Calculations on rhombohedral Cr2(SO4)3 (chromium(III) sulfate) (#148) with PBE+D3 (remark: D3 may have made this false) yield a spin moment of Cr of 2.40 μB.